First-principles data

[HSE06 on r2SCAN geometries] Ga1 N1 (space group P6₃mc, hexagonal), Ga vacancy at the a-type threading edge dislocation, Burgers vector 1/3⟨11-20⟩, line along [0001], glide plane (1-100), core structure: 5/7 ring, one defect per 10.4 Å of line (remark: the same calculation in r2SCAN missed its lab check in Si): defect–dislocation binding energy at EF = EV + 1.6 eV, positive for attraction = 5.78 eV, defect–dislocation binding energy at EF = EV + 2.8 eV, positive for attraction = 3.32 eV